transition-state theory on RPBE//r2SCAN+rVV10 predicts that the reaction Cl* + H* → HCl(g) (recombinative desorption) with one atom from each of two neighbouring top atoms that aren't dimerised (SiH-Cl and SiH-H) on otherwise H-terminated Si(001)-2×1 with +3.0% in-plane strain (A = 2.51 nm² per surface cell) (remark: r2SCAN+rVV10 missed its lab check on barriers; a lower path may exist) has a log10 of the rate constant in s⁻¹ at 400 °C of -2.3, a log10 of the rate constant in s⁻¹ at 600 °C of 1.2, a log10 of the rate constant in s⁻¹ at 800 °C of 3.4 and a log10 of the rate constant in s⁻¹ at 1000 °C of 4.9.

rev-vdW-DF2 with spin-orbit coupling gives a bilayer of WSSe (S-W-Se from the bottom) on WSSe (Se-W-S from the bottom) midway between AbA BcB and AbA CaC stacking (stacking read from the bottom up, capitals denote anions, electrostatically doped in a symmetric double-gate geometry, carrier temperature 300 K, ions clamped) (remark: not checked against measurements) an electronic free energy relative to AbA BcB stacking at a hole density of 3×10¹³ cm⁻² of 17.91 meV per unit cell, an electronic free energy relative to AbA BcB stacking at a hole density of 1×10¹³ cm⁻² of 17.26 meV per unit cell, an electronic free energy relative to AbA BcB stacking at a hole density of 0.3×10¹³ cm⁻² of 16.95 meV per unit cell, an electronic free energy relative to AbA BcB stacking with no carriers of 16.81 meV per unit cell, a ΔF$_{el}$ relative to AbA BcB stacking (n$_e$ = 0.3×10¹³ cm⁻²) of 16.83 meV per unit cell and a ΔF$_{el}$ relative to AbA BcB stacking (n$_e$ = 1×10¹³ cm⁻²) of 16.85 meV per unit cell.

RPBE//rev-vdW-DF2 gives the surface reaction MoOCl$_4$* + Zn* ⟶ MoOCl$_3$* + ZnCl* on the Mo(110) slab (remark: only an estimate, as no saddle converged) an activation barrier from reactants adsorbed at infinite separation of 0.16 eV.

ωB97M-V//PBE0-D3(BJ) in PySCF gives the gas-phase reaction BMe2(NEtMe) → BHMe2 + MeN=CHMe (remark: not checked against measurements) a one-step enthalpic barrier at 298 K of 228.7 kJ mol⁻¹.

LAK on r2SCAN geometries gives an In atom (neighbours O at 2.07, 2.08, 2.14, 2.28 and 2.29 Å; nearest metal In at 3.04 Å; 2.19 Å from the defect) at an O vacancy (charge +1; the missing O was bonded to 4 In; nearest metals In at 2.1 Å, In at 2.2 Å, In at 2.4 Å, In at 2.5 Å and Ga at 3.4 Å) in amorphous In-Ga oxide (In:Ga = 2:1) (remark: not checked against measurements; a learned potential made the glass; it may ionize in a larger cell; the isotropic part lacks core polarization; this form is never the stable one in HSE06) an a$_{iso}$(¹¹⁵In) of 640 MHz, a ¹¹⁵In A-tensor principal value (smallest by absolute value) of 617 MHz, a second-strongest principal hyperfine coupling to the indium-115 nucleus of 618 MHz and a ¹¹⁵In hyperfine interaction along the principal axis of strongest coupling of 686 MHz.

ωB97M-V/SMD//B3LYP-D4 predicts that the aqueous cleavage of the Si-O bond of Si(CH3)3-OSi(OH)3 (a cluster model of a silylated oxide or low-k film) by HF with H3O⁺ (extra explicit H2O: 3, etchant: 1 mol/L, preassociated, pathway: direct, no adduct) (remark: this method missed its lab check) has an E$_{el}$(reactant complex) − E$_{el}$(separated reactants) of -45.7 kJ mol⁻¹, an electronic energy of the transition state relative to the separated reactants (Si-F forms, Si-O breaks and 3 H transfers) of 22.5 kJ/mol and a relative electronic energy of the product complex (separated reactants set to zero) of -61.5 kJ mol⁻¹.

rev-vdW-DF2 predicts that the reaction CHCHCHCHC* + O* → CCHCHCHC* + OH* on Rh(111) (remark: not checked against measurements) has a reaction energy for separately adsorbed reactants and products of 0.06 eV.

rev-vdW-DF2//r2SCAN+rVV10 gives the reaction O-H* + MoCl5 → O-MoCl4* + HCl at a full inhibitor layer of 3-hexyne (bound by hexyne + H* → C6H11*; 2.5 per nm²), less one molecule per cell, on amorphous HfO2 with 6.7 OH per nm² (1.19 nm² cell) (remark: not checked against measurements; one patch of a glass that a learned potential made) a reaction energy to the fully separated products, referenced to the separated reactants of -1.13 eV.

r2SCAN+rVV10 predicts that an adsorbed Cu5 cluster on the basal plane of monolayer 1T-SnS$_2$ (best structure from the search, no reaction with the substrate) (remark: this method missed its lab check; rests on an intact structure that is metastable against reacting with the surface) has a cluster binding energy per atom vs. separated adatoms on the surface (positive = bound) of -0.25 eV, a reaction energy for cluster(N) → cluster(N−1) + isolated adatom, all adsorbed of 0.14 eV, a formation energy per atom with respect to bulk metal of 1.21 eV and an average binding energy per atom of the supported cluster, free-atom reference (positive = bound) of 2.92 eV.

r2SCAN ΔSCF on r2SCAN+rVV10 geometries gives a C atom (in C3H9Si; bonded to 3 H and Si; one of 3 alike) of the adsorbed product of the step N-H* + SiMe3Cl → N-SiMe3* + HCl on β-Si$_3$N$_4$(0001) slab terminated by 6.0 NH$_2$ and 6.0 NH per square nanometer of surface (coverage 0.67 × 10¹⁴ cm⁻²) (remark: its lab check passed, but had no case like this; the product may have lower forms) a C 1s BE (vs. E$_{vac}$ of the adsorbate-free surface, one-point calibration to experiment) of 288.44 eV.

DFT (r2SCAN) gives hydrogen impurity at the CSL Σ3 (112)[1-10] symmetric tilt boundary in face-centred cubic iridium (one solute per 0.72 nm² of boundary area) (remark: not checked against measurements) a solute energy at the most stable free-surface site on either side of the fracture, relative to interstitial solution in bulk Ir (negative = segregates) of -1.91 eV.

B2GP-PLYP-D3(BJ)//ωB97X-D3(BJ) predicts that the gas-phase dissociative electron attachment e⁻ + BCl(OEt) → BCl⁻ + OEt (remark: not checked against measurements; a structure keeps a stray imaginary mode) has a thermochemical threshold at 0 K of 4.32 eV.